compound, symmetry, system, theory, remark, result
Ta2WMo6, C2/m, -, PET-OMAD-S (machine-learned potential), -, lowest Γ-point phonon frequency excluding acoustic modes (imaginary reported as negative) 129.8 1/cm
YbHgSn, P63mc, "(11-20) surface plane, 7.2 Å thick", HSE06, doubtful, calculated smallest direct gap 0.303 eV
Hg4STe3, P-4m2, -, SOGGA, -, G_VRH 13.40 GPa; Young's modulus (Voigt–Reuss–Hill average) 36.74 GPa; elastic constant C11 72.12 GPa; elastic constant C12 29.34 GPa; elastic constant C13 41.65 GPa
SrS3, Aea2, -, SevenNet-0 (machine-learned potential), doubtful: it relaxed to a cell whose proportions differ from the given one's by over 8%, bulk modulus 28 GPa
Li2Al2SeTe3, C2, -, HSE06, -, directionally averaged hole effective mass (harmonic mean) 0.494 mₑ
Zr2AuAg, P4/mmm, -, MS1, -, density of states within about 0.4 eV of the Fermi energy 1.016 states/eV per atom
cubic TiF3, -, -, HSE06, -, highest spin magnetic moment among all atomic sites 0.910 μ_B
Hf2VN3, P-3m1, "(10-10) surface plane, 8.1 Å thick", HSE12+SOC, doubtful, work function φ 3.67 eV
BeSiSb2, I-42d, "boron substituting for silicon, 1-in-8 replacement", r2SCAN, -, unit-cell edge length a 5.761 Å; c lattice constant 11.60 Å; mean dopant–neighbour distance over the 4 closest atoms 2.341 Å; volume change per atom -2.584 %
Y3PtZn3Si2, P-62m, "(10-10) surface plane, 17.6 Å thick", HSE06, -, work function φ 3.00 eV
Sn2GeC, C2/m, -, SG4, doubtful: it includes the strain energy of another functional's geometry, ΔE_mix vs. C2/m SnGe and C2/m SnC 155.5 meV atom⁻¹
Ti6C3O2, C2/m, "(110) surface, 8.7 Å film", AM05, -, work function φ 2.49 eV
LaRhAl11, P-1, "neutral rhodium interstitial, supercell size: 26 atoms, reference: pure elements", HSE06, doubtful: it includes the strain energy of another functional's geometry, formation enthalpy -1.04 eV
MgZnSe2, Pmc21, "(0 1 0) surface plane, 7.1 Å thick", PBEsol, -, electron affinity χ 3.69 eV
V4W3Mn, P4/mmm, "(110) surface, 10.6 Å film", r2SCAN+rVV10, -, work function φ 4.91 eV
BiAlO3, Pcca, "(001) surface, 14.7 Å film", WC, doubtful: it includes the strain energy of another functional's geometry, surface energy γ 1.54 J/m^2
K2MnHgCl6, P-1, "(1 1 0) surface plane, 10.8 Å thick", GAM, not the ground state; doubtful: it includes the strain energy of another functional's geometry, surface energy γ 0.07 J/m^2
LaTi2Rh2, I4/mmm, "barium substituting for lanthanum, 1-in-5 replacement", PET-OMAD-S (machine-learned potential), -, substitution energy E_sub 1.20 eV
InAu7Ge2, I4/mmm, -, HSE06, doubtful: it includes the strain energy of another functional's geometry, ΔE_f 0.03 eV/atom
Al4P2AsSb, I-4, "neutral phosphorus vacancy (site 1 of 2), supercell size: 40 atoms, reference: pure elements", PET-OMat-S+D3(BJ) (machine-learned potential), -, formation enthalpy 3.01 eV
Zn6S5Se, C2, -, HSE12, -, calculated band gap 3.43 eV
La4MnOSe6, P63mc, "antimony substituting for selenium (5-fold site), 1-in-12 replacement", MS-PBEl, -, M_tot per cell 9 μ_B; highest spin magnetic moment among all atomic sites 4.276 μ_B
BiAsS3, Pnma, "(0 0 1) surface plane, 6.5 Å thick", PBEsol, -, ionisation energy 5.53 eV
Hf5SnSb2, C2/c, "In substituting for Sn, 1 in 4", MS-PBEl, doubtful: it includes the strain energy of another functional's geometry, substitution energy E_sub 0.27 eV
Al3InAsSb3, Cm, -, PBEsol, doubtful, electron band mass 0.15 mₑ
TiIrCuAl, F-43m, "(1 1 0) surface plane, 10.7 Å thick", HSE06, doubtful: it includes the strain energy of another functional's geometry, surface energy γ 1.88 J/m^2
K5AgO2Cl2, Cmmm, "neutral potassium vacancy (14-fold site), supercell size: 30 atoms", PBEsol, -, M_tot per cell 1 μ_B; highest spin magnetic moment among all atomic sites 0.151 μ_B
CoCl3, -, "neutral antisite chlorine on the cobalt sublattice in a sheet, supercell size: 32 atoms", r2SCAN, -, M_tot per cell 2 μ_B; highest spin magnetic moment among all atomic sites 0.444 μ_B
SrIrZn2, P63/mmc, "(10-10) surface plane, 7.4 Å thick", r2SCAN, -, surface energy γ 1.07 J/m^2
Ti4Nb3, P21/m, -, PBEsol, -, density of states within about 0.4 eV of the Fermi energy 1.591 states/eV per atom
TiAg3Zn12, P4/mmm, "neutral silver vacancy (site 2 of 2), supercell size: 32 atoms, reference: pure elements", HSE06, doubtful: it includes the strain energy of another functional's geometry, formation enthalpy 0.69 eV
La2Ni2GeAs, P-6m2, "aluminum substituting for germanium, 1-in-4 replacement", PBEsol+DMFT, -, largest persistent d-electron local moment in the paramagnet 0.091 μ_B; largest unscreened (instantaneous) d-shell local moment 1.011 μ_B